First-principles data

Calculations on the reaction InCH3(g) → InCH3* (adsorption of a growth species) on clean Si(001)-2×1, with its top layer of Ge (2.36 nm² cell) with r2SCAN+rVV10 (remark: its k-points omit Γ, so the gap may be too wide) yield a highest occupied level of the slab (before adsorption, relative to vacuum) of -5.35 eV, a lowest unoccupied level of the slab (before adsorption, relative to vacuum) of -4.47 eV, a highest occupied level of the slab (with the molecule adsorbed, relative to vacuum) of -5.07 eV and a lowest unoccupied level of the slab (with the molecule adsorbed, relative to vacuum) of -4.22 eV.